DFT results

We ran HSE06 on PtFrAtO6 [P312] and found that its calculated minimum direct energy gap is 2.27 eV, its calculated E_g (with SOC) is 1.90 eV and its calculated minimum direct band gap with spin-orbit coupling is 1.98 eV.

When Co4Gd8Ba5O21 [I4/m] is calculated with HSE06, the calculated minimum direct energy gap is 3.74 eV.

We ran HSE06 on K2AuU2Se6 [C2/m] and found that its calculated minimum direct energy gap is 0.92 eV.

We ran HSE06 on Bi2CsCl7 [Cmmm] and found that its calculated minimum direct energy gap is 2.90 eV, its calculated E_g (with SOC) is 1.98 eV and its calculated minimum direct band gap with spin-orbit coupling is 2.07 eV.

We ran r2SCAN+rVV10 on Al2Sr2BaP4 [C2/m] and found that its calculated minimum direct energy gap is 0.86 eV.

We ran HSE06 on CH5ClN6 [P21/c] and found that its calculated minimum direct energy gap is 5.47 eV and its calculated E_g (with SOC) is 5.47 eV.

When C30H32N2O8 [P-1] is calculated with r2SCAN+rVV10, the calculated minimum direct energy gap is 2.45 eV.

We ran HSE06 on Ba8AuAs5 [I-4] and found that its calculated minimum direct energy gap is 1.46 eV, its calculated E_g (with SOC) is 1.15 eV and its calculated minimum direct band gap with spin-orbit coupling is 1.27 eV.

When Ta4Sr3O12F2 [R-3m] is calculated with HSE06, the calculated minimum direct energy gap is 5.25 eV, the calculated E_g (with SOC) is 4.88 eV and the calculated minimum direct band gap with spin-orbit coupling is 5.10 eV.

When Ta2FeCa2O8 [C2/c] is calculated with HSE06, the calculated minimum direct energy gap is 3.42 eV and the calculated E_g (with SOC) is 3.36 eV.

We ran HSE06 on half-Heusler InLiGe [F-43m] and found that its calculated minimum direct energy gap is 0.12 eV and its calculated E_g (with SOC) is 0.00 eV.

When HgGe2S2 [R-3m] is calculated with HSE06, the calculated minimum direct energy gap is 0.92 eV, the calculated E_g (with SOC) is 0.43 eV and the calculated minimum direct band gap with spin-orbit coupling is 0.91 eV.

When PdSeF6 [R-3] is calculated with r2SCAN, the calculated minimum direct energy gap is 1.59 eV.

We ran r2SCAN+U+rVV10 on FeTlNaBr5 [C2/c] and found that its calculated minimum direct energy gap is 1.78 eV and its calculated E_g (with SOC) is 1.68 eV.

When Li2NaCl3 [I4/mmm] is calculated with HSE06, the calculated minimum direct energy gap is 7.15 eV and the calculated E_g (with SOC) is 7.11 eV.

We ran HSE06 on C12H36Cl3CrO6S6 [R-3] and found that its calculated minimum direct energy gap is 4.78 eV.